HfTiZn [P4/nmm]
functional: MS-PBEl
volume per atom: 18.0 Å³/atom

Ba2Co3IrAs4 [C222]
functional: PBEsol+DMFT
max. long-lived d moment (PM state): 0.324 μB
max. d-shell μ_inst: 1.446 μB
quasiparticle mass renormalisation: 1.380

MgZnO2 [R3m], +2% biaxial strain in the (0001) plane, other dimensions held
functional: GLLB-SC
calculated band gap Eg: 3.75 eV
measured: Mg0.5Zn0.5O (alloy): band gap 4.5 eV (film)

Ca3MgO [Pm-3m]
functional: PET-OMAD-S (machine-learned potential)
isotropic shear modulus μ (Hill approximation): 20.60 GPa
VRH Young's modulus: 53.42 GPa
C11: 54.48 GPa
C12: 38.36 GPa
C44: 37.84 GPa
VRH Poisson's ratio: 0.296

CuGaC4P4 [P-43m]
functional: DFT-r2SCAN
effective mass of electrons: 1.37 m_0

MgMnCo2 [P4/mmm], -0.75% biaxial strain in the (001) plane
functional: DFT-r2SCAN
magnetic moment per atom: 1.01 μ_B/atom

MgCd2HgS4 [Amm2]
functional: DFT-HSE06
calculated band gap Eg: 1.90 eV

ScPd4AlGa2 [P4/mmm]
functional: PBEsol+DMFT
max. long-lived d moment (PM state): 0.012 μB
max. d-shell μ_inst: 0.727 μB
quasiparticle mass renormalisation: 1.013